First-principles data

The (Ti_Hf–Ga_Hf) defect complex in ordered Hf₀.₅Zr₀.₅O₂ in Pc (polar orthorhombic phase, Hf and Zr in alternate (001) planes, charge 0, spin 1/2, about C1 symmetry, nucleus: Zr with 7 O at 2.03 to 2.25 Å, 2.18 Å from the atom with the most spin) was studied in HSE (remark: a lower, rearranged state exists), where its ∫(ρ↑ − ρ↓) dV over the atom's Voronoi cell equals -0.006 electrons, its l = 0 projected spin population in the atom's PAW sphere equals -0.001 electrons and its d-orbital spin population in the atom's PAW sphere equals -0.004 electrons.

Within DD-PBE0 on HSE06 geometries, the (Hᵢ–Sr_Hf) defect complex in m-HfO₂ (charge 0, spin 1/2, about C1 symmetry, nucleus: Hf with 7 O at 2.02 to 2.44 Å, 2.03 Å from the atom with the most spin) (remark: this charge is never the stable one) is found to have a ∫(ρ↑ − ρ↓) dV over the atom's Voronoi cell of -0.015 electrons.

Within HSE, the (Ga_Si–B_Si) defect complex in 4H-SiC (4H polytype, charge -1, spin 1/2, on the hexagonal site of Si and the hexagonal site of Si, about C1 symmetry, nucleus: Si with 4 C at 1.88 to 1.90 Å, 1.89 Å from the atom with the most spin) is found to have a ∫(ρ↑ − ρ↓) dV over the atom's Voronoi cell of 0.004 electrons, a l = 0 projected spin population in the atom's PAW sphere of -0.002 electrons, a l = 1 component of the spin population in the atom's PAW sphere of -0.005 electrons and a d-orbital spin population in the atom's PAW sphere of 0.007 electrons.

The (Coᵢ–Sn_Si) defect complex in Si (charge +1, spin 1, about C2v symmetry, nucleus: Si with 4 Si at 2.35 to 2.36 Å, 4.53 Å from the atom with the most spin, mean of 4 alike) was studied in DD-PBE0 on HSE06 geometries, where its ∫(ρ↑ − ρ↓) dV over the atom's Voronoi cell equals 0.011 electrons.